- bare θ-TaN(0001), ending in Ta, ordered monolayer of the carboxylic acid C5H10O2 (R-COOH → RCOO* + ½ H2, R = butyl), 5.38 molecules per nm², 2 per cell: BEEF-vdW on rev-vdW-DF2 geometries (remark: not checked against measurements) bare-substrate work function 5.25 eV
- second transition state in the aqueous oxidation of the Ge-Ge bond of Ge(OGeH3)3-GeH3 (a cluster model of germanium under its native oxide) by H2O2, 3 further explicit waters, etchant at 1 mol/L, multistep oxidation; at this point: Ge-O forms, Ge-Ge breaks, O-O breaks and H transfer: ωB97M-V/SMD//B3LYP-D4 WBI of the Ge–Ge bond to the leaving group 0.70, q_IAO(central Ge) 1.36 e, q_IAO(leaving Ge) 0.30 e
- substitutional Ir impurity at a lattice site 4.6 Å beneath the (100) surface of Mo: rev-vdW-DF2 height of the iridium atom over the uppermost atoms of the pristine surface -4.62 Å, off-site displacement of Ir 0.03 Å, Ir–Mo nearest-neighbour distance 2.76 Å, Bader effective charge of Ir -1.21 e, maximum host-atom displacement 0.06 Å
- monoclinic hafnium oxide in P21/c, Li in an interstitial position adjacent to a Sn dopant on a Hf site, charge 0, spin 1/2, about C1 symmetry, nucleus: O with 1 Li at 2.07 Å, 3 Hf at 2.17 to 2.20 Å and 1 Sn at 2.45 Å, 2.45 Å from the atom with the most spin: DD-PBE0 on HSE06 geometries (remark: this charge is never the stable one) isotropic hyperfine interaction with the oxygen-17 nucleus -91.3 MHz, anisotropic ¹⁷O hyperfine coupling constant b (A∥ = a + 2b) -11.4 MHz, ¹⁷O quadrupole coupling constant 0.66 MHz, Voronoi spin population of the atom 0.088 electrons
- 1T-HfS2 in P-3m1, Ag on Hf's site, in the growth that favours it most, with chemical potentials relative to the elements of -0.09 eV for Ag and -5.1 eV for Hf: r2SCAN+rVV10 with HSE06 band edges (remark: not checked against measurements) formation energy (charge +1, Fermi level at VBM) 2.16 eV, formation energy (charge 0, Fermi level at VBM) 2.30 eV, formation energy (charge -1, Fermi level at VBM) 2.75 eV, E_form (E_F at midgap) 1.82 eV
- Ba+Mo co-substituted HfO2 with the tetragonal P42/nmc structure (cation-site fractions: 6.25% Ba, 6.25% Mo), 0 GPa, Hf28Ba2Mo2O64 quasirandom supercell, single configuration: HSE06 on r2SCAN+rVV10 geometries (remark: the same calculation in r2SCAN+rVV10 missed its lab check; the tetragonal cell is distorted, and is tetragonal only on average) total energy relative to the ferroelectric orthorhombic phase (Pca21) -25.8 meV per formula unit
- clean MgO(100) after replacing O with 2 F at 0.7 nm⁻², recoil ejection of F from the surface, single trajectory, F bonded to 5 Mg atoms of the slab and 1.86 Å lower than the highest atom, given 15.3 eV of kinetic energy along the outward normal, 1.41 nm² supercell, T = 0 K: r2SCAN molecular dynamics potential energy change at 40.03 fs 7.36 eV, potential energy change at 48.05 fs 8.09 eV, potential energy change at 57.7 fs 8.57 eV
- wurtzite AlN in P63mc, Y on Al's site next to Zr on Al's site, charge 0, spin 1/2, about Cs symmetry, nucleus: N with 3 Al at 1.88 to 1.90 Å, 1 Zr at 2.15 Å and 1 Y at 2.93 Å, 2.15 Å from the atom with the most spin: DD-PBE0 on HSE06 geometries isotropic ¹⁴N hfcc -1.39 MHz, axial part b of the ¹⁴N hyperfine interaction (A∥ = a_iso + 2b) 2.28 MHz, ¹⁴N NQCC -0.85 MHz, Voronoi spin population of the atom 0.066 electrons
- wurtzite zinc oxide in P63mc, Zn monovacancy adjacent to an Ag dopant on a Zn site, spin state with total moment 2 μB for defect charge +1 and 1 μB for defect charge 0: HISS (remark: the spin is unsure; a lower electronic state was found; such values missed their lab check) vertical optical emission energy, conduction band to defect, charge +1 before capture 1.62 eV, vertical photoionisation energy for hole release from charge state +1 1.84 eV
- H interstitial close to the Si(001)/Si2N2O interface, d = 0.4 Å from interface 2 into a-Si2N2O, bonding: 1 N (q = +1), 1 N (q = -1): HISS (remark: one site in one model; the H stays a proton, with its electrons on the stack's own atoms; the same calculation in HSE06 missed its lab check) effective Hubbard correlation energy U of the defect at charge 0 -0.82 eV
- amorphous indium gallium oxide with an atomic In:Ga ratio of 1:2, O atom (neighbours Ga at 1.85 Å (which has 4 O), Ga at 1.86 Å (4 O), Ga at 1.96 Å (5 O); 3.0 Å from the defect) at an O vacancy (charge +2; the missing O was bonded to 3 Ga; nearest metals Ga at 2.2 Å, Ga at 2.6 Å, Ga at 2.6 Å, Ga at 3.1 Å and Ga at 3.2 Å), broadening = 1 eV, energy calibrated to expt. ZnO peak: r2SCAN with a full core hole (remark: such values missed their lab check; a learned potential made the glass; includes a lasting rearrangement of the glass) O K-edge absorption threshold (taken at a cross-section of 0.25 Mb) 532.49 eV, E_centroid (O K-edge XAS, 528–548 eV) 538.96 eV, location of the 1st of 2 maxima in the O K-edge absorption cross-section 535.2 eV, O K-edge photoabsorption peak location (no. 2 of 2) 547.1 eV
- bixbyite scandium oxide, O monovacancy, spin state with total moment 0 μB for defect charge +2 and 1 μB for defect charge +1: r2SCAN + one-dimensional multiphonon theory with HSE06 coupling (remark: other routes probably dominate; depends on where the coupling is taken; such values missed their lab check badly, and real capture can be far faster) direct multiphonon-emission cross section for conduction-band electron capture at room temperature, q = +2 1.6e-15 cm²
- aqueous-phase Si–N bond cleavage by H2O, aided by NH3, in the SiO_xN_y model cluster Si(OSiH3)3-NHSiH3, with 3 extra explicit water molecules and 1 M etchant, via an associative route: ωB97M-V/C-PCM//B3LYP-D4 (remark: this method missed its lab check; ωB97M-V's Si-N barriers are far below those from measured etch rates) overall free-energy barrier ΔG‡ (25 °C, largest climb from the reactants or any earlier minimum) 67.3 kJ mol⁻¹, log10(k_Eyring/s⁻¹) per bond at 25 °C with 1 mol/L etchant 1.0
- clean GaAs(001)-c(4×4)β, strained by +3.0% in its plane, neutral In atom on Ga's site, slab model with a 1.35 nm² lateral cell: r2SCAN+rVV10 mean In–host bond distance with In in the 3rd atomic layer 2.68 Å, mean In-host bond length, fifth atomic layer 2.62 Å, mean length of the In atom's bonds to the host (in the seventh atomic layer) 2.62 Å, ⟨d(In–host)⟩, layer 9 2.62 Å
- coherent periodic TiO2/ZrO2 multilayer in the anatase structure with (001)-oriented layers, 5 and 1 cation planes alternating, σ = 0, space group C2, ideal anatase-cell axes, a ≤ b: DFT (PBEsol) (remark: the same calculation in PBEsol on the r2SCAN+rVV10 structure missed its lab check) electronic contribution to the permittivity along a 6.42, ε_∞ (E ∥ b) 6.42, optical dielectric constant along the c axis 5.80
- phosphosilicate glass with one P to eight Si (modelled as Si32P4O74), one Cl2 molecule, at one cell's bottleneck, in a ring of 9 Si, 1 P and 10 O atoms, centred 2.17 Å from the nearest atom of the undisturbed glass, closest contact Cl to O 2.72 Å: r2SCAN+rVV10 (remark: the glass is a bond-switching model) distance covered in the barrier-crossing hop 1.9 Å, maximum net host-atom displacement Δr_max for the jump 1.1 Å, hopping barrier for that one jump from its shallower minimum, using coarser settings 0.25 eV, hopping barrier for that one jump from its deeper minimum, using coarser settings 0.46 eV
- tantalum arsenide in I41md, suspended (001)-oriented film, 0.59 nm in thickness,, asymmetric slab of 4 atomic layers, ordered N adlayer (8.4 atoms/nm²) on the Ta-terminated top surface: PBEsol + non-self-consistent spin-orbit coupling on rescaled r2SCAN geometries N(E_F) per atom of the conductor 1.12 states/(eV atom)
- amorphous In-Zn oxide (In:Zn = 5:1), In atom (bonded to 6 O; 2.70 Å from the defect) at an O vacancy (charge +2; the missing O was bonded to 3 In; nearest metals In at 2.2 Å, In at 2.4 Å, In at 2.7 Å, Zn at 2.9 Å and In at 3.4 Å): DFT (r2SCAN) (remark: not checked against measurements; a learned potential made the glass; without the cell's charged background, about 0.2 eV higher per unit of positive charge; with the core hole its sign may differ) ΔE_B(In 1s, initial state) with respect to the pristine-film In average 0.50 eV, defect-induced initial-state shift in the In 1s binding energy of the same atom 0.54 eV
- amorphous indium gallium oxide with an atomic In:Ga ratio of 1:5, In atom (neighbours O at 2.04, 2.09, 2.13, 2.13 and 2.39 Å; nearest metal Ga at 3.12 Å; 2.67 Å from the defect) at an O vacancy (charge +2; the missing O was bonded to 1 In and 2 Ga; nearest metals Ga at 2.5 Å, In at 2.7 Å, In at 3.4 Å, Ga at 3.6 Å and Ga at 3.7 Å): HSE06 on r2SCAN geometries (remark: such values missed their lab check, which had only other elements; a learned potential made the glass; includes a lasting rearrangement of the glass) ¹¹⁵In nuclear quadrupole coupling constant (C_Q) -256 MHz, asymmetry η_Q of the quadrupole coupling tensor 0.60
- gold in Fm-3m, suspended (111)-oriented film, 1.19 nm in thickness,, thickness: 5 atomic layers, adsorbate: N (ordered, top side only), coverage: 6.8 atoms/nm²: DFT (r2SCAN) (remark: not checked against measurements; the adsorbed layer is unstable against desorbing as molecules) E_ads per N atom (vs. ½ N2, negative = exothermic, ZPE excluded) 2.74 eV
- the aqueous cleavage of the Si-O bond of Si(OH)3-OC2H5 (a cluster model of deposited SiO2) by OH⁻, 3 further explicit waters, etchant at 1 mol/L, associative path: ωB97M-V/C-PCM//B3LYP-D4 (remark: this method missed its lab check) overall free-energy barrier ΔG‡ (25 °C, largest climb from the reactants or any earlier minimum) 48.7 kJ mol⁻¹, log10(k_Eyring/s⁻¹) per bond at 25 °C with 1 mol/L etchant 4.3
- HfO2 (amorphous) on MoS2 (monolayer), O atom (bonded to 1 O at 1.46 Å and 3 Hf at 2.09 to 2.29 Å; 1.5 Å from the defect's centre; 2.4 Å into the amorphous HfO2 from the interface) at an O dangling bond (backed by three Hf) (charge +1; 1.5 Å into the amorphous HfO2 from the interface) in a stack: HSE06 ΔSCF on HSE06+D3(BJ) geometries (remark: atoms' shifts narrowly missed their lab check; one small model of the interface; the defect has rebonded away from its first site) core-level shift (CLS) of O 1s from its mean binding energy inside the pristine (defect-free) amorphous HfO2 3.07 eV
- 2H-MoSe2 in P63/mmc, Sr on Mo's site: G₀W₀@r2SCAN + r2SCAN+rVV10 relaxation energies (remark: not converged with the cell's size; not checked against measurements) E(0/−) - E_VBM 0.11 eV
- substitutional N on an O site near the amorphous HfO2/amorphous InGa3Zn2O8 interface, interface 1, depth 1.1 Å into a-HfO2, 3 hafnium neighbors: TASK (remark: one site in one model; includes a wider rearrangement of the stack; not converged with the cell's size; the same calculation in HSE06 missed its lab check) effective Hubbard correlation energy U of the defect at charge +4 0.29 eV, effective Hubbard correlation energy U of the defect at charge +3 0.27 eV, effective Hubbard correlation energy U of the defect at charge +2 -0.73 eV, effective Hubbard correlation energy U of the defect at charge +1 0.42 eV, effective Hubbard correlation energy U of the defect at charge 0 -0.49 eV